r2SCAN predicts that As_Se (next to 3 Al) in a sheet of AlInSe3 (4.76% As) has a thickness excluding van der Waals radii of 6.650 Å, a doped-site bond distance d_avg, averaged over the 3 nearest neighbours of 2.427 Å and an areal strain based on area per atom of -1.008 %.

r2SCAN predicts that Se_S⁰ in a sheet of PS2SeZn (30-atom cell) has a thickness excluding van der Waals radii of 3.461 Å, a mean radial shift ⟨Δr⟩ of the defect's first neighbours (negative if inward) of 0.050 Å and a displacement d_max of the most displaced host atom of 0.070 Å.

HSE06 gives V_Si⁰ (site 2 of 2) in a sheet of silicon diarsenide (48-atom cell) a thickness excluding van der Waals radii of 5.989 Å, a mean radial shift ⟨Δr⟩ of the defect's first neighbours (negative if inward) of -0.560 Å and a displacement d_max of the most displaced host atom of 2.170 Å.

r2SCAN gives V_Sn⁰ in a sheet of SnTe2Zn (36-atom cell) a thickness excluding van der Waals radii of 5.023 Å, a mean radial shift ⟨Δr⟩ of the defect's first neighbours (negative if inward) of -0.001 Å and a displacement d_max of the most displaced host atom of 0.235 Å.

r2SCAN predicts that a neutral Rh vacancy in a sheet of Nb2RhS6 (45-atom cell) has a thickness excluding van der Waals radii of 3.686 Å, a mean radial shift ⟨Δr⟩ of the defect's first neighbours (negative if inward) of 0.104 Å and a displacement d_max of the most displaced host atom of 0.261 Å.

r2SCAN predicts that a neutral Ta-on-Hf antisite in a sheet of Hf2TaSe6 (36-atom cell) has a thickness excluding van der Waals radii of 3.247 Å, a mean radial shift ⟨Δr⟩ of the defect's first neighbours (negative if inward) of -0.026 Å and a displacement d_max of the most displaced host atom of 0.166 Å.

r2SCAN gives As_O in a sheet of germanium monoxide (12.5% As) a thickness excluding van der Waals radii of 2.903 Å, a doped-site bond distance d_avg, averaged over the 3 nearest neighbours of 2.539 Å and an areal strain based on area per atom of -0.142 %.

HSE06 predicts that V_C⁰ (site 1 of 3) in a sheet of copper(II) tetracyanoborate (19-atom cell) has a thickness excluding van der Waals radii of 8.663 Å, a mean radial shift ⟨Δr⟩ of the defect's first neighbours (negative if inward) of -1.140 Å and a displacement d_max of the most displaced host atom of 1.140 Å.

HSE06 gives V_Bi⁰ in a sheet of Bi2CaS4 (28-atom cell) a thickness excluding van der Waals radii of 10.57 Å.

PBEsol predicts that V_U⁰ in a sheet of INU (24-atom cell) has a thickness excluding van der Waals radii of 5.966 Å, a mean radial shift ⟨Δr⟩ of the defect's first neighbours (negative if inward) of 0.218 Å and a displacement d_max of the most displaced host atom of 0.219 Å.

r2SCAN gives Bi_Se (next to 3 Ga) in a sheet of ordered Ga0.5Al0.5Se (25% Bi) a thickness excluding van der Waals radii of 5.338 Å, a doped-site bond distance d_avg, averaged over the 3 nearest neighbours of 2.811 Å and an areal strain based on area per atom of 0.888 %.

r2SCAN gives Te_At in a sheet of astatine (1 in 32) a thickness excluding van der Waals radii of 0.000 Å.

r2SCAN gives Si_Te⁰ in a sheet of Si2Te (24-atom cell) a thickness excluding van der Waals radii of 7.238 Å, a mean radial shift ⟨Δr⟩ of the defect's first neighbours (negative if inward) of -0.125 Å and a displacement d_max of the most displaced host atom of 0.683 Å.

HSE06+D3 predicts that an isolated sheet of H2INa (space group P21/m, #11) (2 layers) (remark: doubtful: the cell may not be fully relaxed) has a thickness excluding van der Waals radii of 17.62 Å and an average interlayer spacing of 9.508 Å.

HSE06 gives Bi_Br⁰ in a sheet of bismuth selenobromide (36-atom cell) a thickness excluding van der Waals radii of 3.907 Å, a mean radial shift ⟨Δr⟩ of the defect's first neighbours (negative if inward) of -0.008 Å and a displacement d_max of the most displaced host atom of 0.166 Å.

r2SCAN+D3(BJ) predicts that an isolated sheet of HITeZr (space group R3m, #160) (1 layer) has a thickness excluding van der Waals radii of 4.029 Å and a unit-cell edge length a of 3.768 Å.

PBEsol predicts that V_S⁰ (site 1 of 2) in a sheet of HfS6SnTi (36-atom cell) has a thickness excluding van der Waals radii of 3.183 Å, a mean radial shift ⟨Δr⟩ of the defect's first neighbours (negative if inward) of 0.214 Å and a displacement d_max of the most displaced host atom of 0.612 Å.

r2SCAN predicts that a neutral Te-on-Se antisite (site 2 of 5) in a sheet of In5GaTeSe5 (36-atom cell) has a thickness excluding van der Waals radii of 5.611 Å, a mean radial shift ⟨Δr⟩ of the defect's first neighbours (negative if inward) of 0.065 Å and a displacement d_max of the most displaced host atom of 0.083 Å.

r2SCAN predicts that Sb_W (next to 4 S and 2 Se) in a sheet of SSeW (12.5% Sb) has a thickness excluding van der Waals radii of 3.287 Å, a doped-site bond distance d_avg, averaged over the 6 nearest neighbours of 2.665 Å and an areal strain based on area per atom of 5.962 %.

r2SCAN predicts that Cl_S⁰ in a sheet of AlClS (36-atom cell) has a thickness excluding van der Waals radii of 3.209 Å, a mean radial shift ⟨Δr⟩ of the defect's first neighbours (negative if inward) of 0.253 Å and a displacement d_max of the most displaced host atom of 0.255 Å.

HSE06 gives Zn_Sn⁰ (site 2 of 4) in a sheet of MgO6Sn4Zn (36-atom cell) a thickness excluding van der Waals radii of 2.665 Å, a mean radial shift ⟨Δr⟩ of the defect's first neighbours (negative if inward) of 0.190 Å and a displacement d_max of the most displaced host atom of 0.299 Å.

HSE06 predicts that a neutral Te vacancy in a sheet of Ga2TeSe (32-atom cell) has a thickness excluding van der Waals radii of 5.160 Å, a mean radial shift ⟨Δr⟩ of the defect's first neighbours (negative if inward) of -0.162 Å and a displacement d_max of the most displaced host atom of 0.591 Å.

PBEsol predicts that V_S⁰ (next to 3 Zn) in a sheet of zinc indium sulfide (28-atom cell) has a thickness excluding van der Waals radii of 9.598 Å, a mean radial shift ⟨Δr⟩ of the defect's first neighbours (negative if inward) of 0.577 Å and a displacement d_max of the most displaced host atom of 0.640 Å.

r2SCAN gives Sb_Se in a sheet of In2S2Se (11.1% Sb) a thickness excluding van der Waals radii of 6.442 Å, a doped-site bond distance d_avg, averaged over the 6 nearest neighbours of 3.043 Å and an areal strain based on area per atom of 0.091 %.